DFT results

## an As dangling bond (backed by one As, one Ga and one In) with S in place of the As near the interface of Al2O3 on As-terminated In0.5Ga0.5As(001), 0.9 Å into the In0.5Ga0.5As from interface 1, the upper As-terminated (001) face of In0.5Ga0.5As against Al2O3
TASK results
remark: one site in one model; includes a wider rearrangement of the stack; the same calculation in HSE06 missed its lab check
thermodynamic charge transition level ε(0/-2) referenced to the In₀.₅Ga₀.₅As valence band maximum: 0.14 eV